Formula; Symmetry; Theory; Result
Y3Mg2AgAu3; Amm2; DFT (r2SCAN); density of states at the Fermi energy including spin-orbit interaction 0.72 per eV per atom
hexagonal Sc3RuIn3Sn2; P-62m; DFT (r2SCAN); density of states at the Fermi energy including spin-orbit interaction 0.24 per eV per atom
hexagonal TaNi7; P-6m2; DFT (r2SCAN); "density of states at the Fermi energy including spin-orbit interaction 0.96 per eV per atom; E_coh (SOC) 5.03 eV per atom"
tetragonal TaPd12Al3; P4/mmm; DFT (r2SCAN); density of states at the Fermi energy including spin-orbit interaction 0.46 per eV per atom
hexagonal Co5Ir; P-62m; DFT (r2SCAN); "density of states at the Fermi energy including spin-orbit interaction 0.78 per eV per atom; E_coh (SOC) 4.91 eV per atom"
Y4Bi3P; Cmmm; r2SCAN+rVV10; density of states at the Fermi energy including spin-orbit interaction 0.15 per eV per atom
orthorhombic HfNbMo; Amm2; DFT (r2SCAN); density of states at the Fermi energy including spin-orbit interaction 0.89 per eV per atom
monoclinic RbAu2Tl2; C2/m; DFT (r2SCAN); density of states at the Fermi energy including spin-orbit interaction 0.38 per eV per atom
monoclinic BaAu2As2; C2/m; DFT (r2SCAN); density of states at the Fermi energy including spin-orbit interaction 0.17 per eV per atom
orthorhombic V12IrAl3; Pmmm; DFT (r2SCAN); "density of states at the Fermi energy including spin-orbit interaction 1.18 per eV per atom; E_coh (SOC) 4.83 eV per atom"
In14GaSn; P4/mmm; DFT (r2SCAN); density of states at the Fermi energy including spin-orbit interaction 0.46 per eV per atom
Sr2NiTaO6; I4/m; r2SCAN+U; density of states at the Fermi energy including spin-orbit interaction 0.04 per eV per atom
La3RhIn3Pb2; P-62m; DFT (r2SCAN); density of states at the Fermi energy including spin-orbit interaction 0.48 per eV per atom
hexagonal Ac5TlAl5; P-6m2; DFT (r2SCAN); density of states at the Fermi energy including spin-orbit interaction 0.67 per eV per atom
tetragonal V5Re4; I4/mmm; DFT (r2SCAN); density of states at the Fermi energy including spin-orbit interaction 0.49 per eV per atom
trigonal SrPtSbO6; P312; DFT (r2SCAN); density of states at the Fermi energy including spin-orbit interaction 0.50 per eV per atom
Sc8Ru2Sn; Imm2; DFT (r2SCAN); density of states at the Fermi energy including spin-orbit interaction 0.53 per eV per atom
tetragonal Sc3IrAu2; P4/mmm; DFT (r2SCAN); density of states at the Fermi energy including spin-orbit interaction 0.58 per eV per atom
Pd3AuB; C2/m; DFT (r2SCAN); density of states at the Fermi energy including spin-orbit interaction 0.32 per eV per atom
tetragonal Ta3Ir4Al; P4/mmm; DFT (r2SCAN); "density of states at the Fermi energy including spin-orbit interaction 0.58 per eV per atom; E_coh (SOC) 7.23 eV per atom"
Rb2Cu3AcF12; R-3m; DFT (r2SCAN); density of states at the Fermi energy including spin-orbit interaction 0.04 per eV per atom
monoclinic Ca3IrGa3; C2/m; DFT (r2SCAN); density of states at the Fermi energy including spin-orbit interaction 0.63 per eV per atom
orthorhombic Ag2Au3Zn6; Cmmm; DFT (r2SCAN); density of states at the Fermi energy including spin-orbit interaction 0.25 per eV per atom
tetragonal LaNiRhSbP; P4/nmm; DFT (r2SCAN); density of states at the Fermi energy including spin-orbit interaction 0.36 per eV per atom